Computed values

CH3CH2OH* → CH3CH2O* + H* on Mo(110) already carrying 10.7 × 10¹⁴ CO/cm², slab area 1.12 × 10⁻¹⁴ cm² per cell by harmonic transition-state theory on r²SCAN+rVV10//rev-vdW-DF2 (remark: the same calculation in rev-vdW-DF2 missed its lab check on clean surfaces' barriers; any barrier to entering the layer is left out) => log10(sr) at 300 °C, with sr the reactive sticking coefficient without blocking by the layer -1.4